Calculated properties

Calculations on Ta₃C₂S₂ (No. 164) with r2SCAN meta-GGA yield a heat of formation of -0.90 eV per atom. Calculations on Ca4YO(BO3)3 (Cm) with r2SCAN meta-GGA yield a heat of formation of -3.24 eV per atom. With r2SCAN meta-GGA, we obtain for Mg₄AuHg (No. 26) a heat of formation of -0.37 eV per atom. Calculations on La₂GeMoO₈ (No. 82) with r2SCAN meta-GGA yield a heat of formation of -2.87 eV per atom. With r2SCAN meta-GGA, we obtain for Sc2Mo3O12 (Ia-3d) a heat of formation of -2.62 eV per atom. With HSE06 hybrid DFT, we obtain for Tl₂Al₂Sb₂O₇ (No. 164) a heat of formation of -1.86 eV per atom. With r2SCAN+rVV10, we obtain for K₂NiS₂ (No. 36) a heat of formation of -1.01 eV per atom. With DFT (PBEsol), we obtain for LiZr₃P₄ (No. 65) a heat of formation of -1.20 eV per atom. Calculations on Rb₂KTaOS₃ (No. 8) with DFT-LDA yield a heat of formation of -1.60 eV per atom. Calculations on RbScO2 (I-42d) with HSE06 hybrid DFT yield a heat of formation of -2.77 eV per atom. With r2SCAN meta-GGA, we obtain for Pd3Tl2Se2 (R-3m) a heat of formation of -0.40 eV per atom. With r2SCAN meta-GGA, we obtain for TiRuTe (No. 216) a heat of formation of -0.69 eV per atom.